Calculated properties

| crystal | space group | case | theory | remark | result |
|---|---|---|---|---|---|
| 3R-MoS$_2$ | - | sheet, N = 3 layers | non-SCC DFTB+LJ (tight binding) | - | computed smallest direct gap 2.199 eV |
| HfZrO$_4$ | Pc | - | HSE06@PBE | - | computed smallest direct gap 6.267 eV |
| Si$_2$P$_2$O (010) surface | Cmc2$_1$ | slab thickness = 6.4 Å | SevenNet-0 (machine-learned potential) | - | surface energy 0.30 J/m² |
| BiSbSTe$_2$ | R3m | - | r²SCAN+rVV10 | - | hole mass (harmonic mean over directions) 0.175 m_e |
| SiS2-type BeBr$_2$ | - | selenium incorporated on the bromine sublattice, 1 in every 20 substituted | PBE+D3(BJ) | - | net spin moment of the cell 1 μB; largest spin moment on one atom 0.348 μB |
| LaMnSi$_2$ (001) surface | Cmcm | slab thickness = 4.0 Å | PBEsol | - | density of states within about 0.2 eV of the Fermi level 0.727 states/eV per atom; spin polarisation near the Fermi level -3.18 %; largest spin moment on one atom 2.902 μB |
| Sr$_2$AuC (001) surface | Cmcm | slab thickness = 12.5 Å | PBE | - | density of states within about 0.2 eV of the Fermi level 0.880 states/eV per atom |
| Pt$_6$SiGe$_2$ | P$\bar{6}$ | - | PET-OMAD-S (machine-learned potential) | doubtful: the cell and its end members may not have kept one structure | energy of mixing from Pt2Ge and Pt2Si in the P-62m structure 6.546 meV/atom |